Computed values

[r2SCAN] AlGaP2 (R3m): formation enthalpy = -0.63 eV per atom
[r2SCAN] CsSc12Se15 (P-62m): volumetric mass density = 4.32 g/cm³, formation energy ΔEcp relative to the most competing phases = 41 meV atom⁻¹, E_coh per atom = 4.98 eV per atom, total density of states (TDOS) at EF = 0.32 per eV per atom
[RPBE] (100) LaSrTl2 surface (P4/mmm): N adsorption energy (RPBE) = -1.41 eV
[r2SCAN] (11-20) H3KO4Ti surface (R3): surface energy σ = 0.24 J m-2
[r2SCAN] C2MgN2Zr3 (R-3m): formation enthalpy = -1.26 eV per atom
[HSE06] Ag3TaTe4 (P-43m): theoretical minimum direct energy gap = 2.28 eV, theoretical band gap in the presence of spin-orbit coupling = 1.75 eV
[r²SCAN+U] Ba2CoO4 (P21/c): shear elastic modulus = 31 GPa, tensile modulus = 81 GPa
[r2SCAN] GeIr2Si (P21): mean atomic volume = 13.9 Å³ per atom